First-principles data

formula  system  method  remark  result
ordinary bond between two Si atoms near the SiO2/Si(001) boundary in model 2  1.9 Å from interface 1 into the Si, bonds to 2 O and 2 Si  TASK  one site in one model; one charge is only metastable; the same calculation in HSE06 missed its lab check  energy of the +2/+1 charge transition level above the valence-band maximum of silicon -0.33 eV; energy of the +2/0 charge transition level above the valence-band maximum of silicon -1.04 eV; energy of the +1/0 charge transition level above the valence-band maximum of silicon -1.75 eV
Si dangling bond (backed by two Si and one O) with As in place of the Si near the interface of HfO2/SiO2 on Si(001)  0.6 Å into the silicon from its upper (001) interface with SiO2 (interface 1)  TASK  one site in one model; a metastable level in HSE06; the same calculation in HSE06 missed its lab check  energy of the 0/-1 charge transition level above the valence-band maximum of silicon 0.87 eV; energy of the -1/-2 charge transition level above the valence-band maximum of silicon 0.98 eV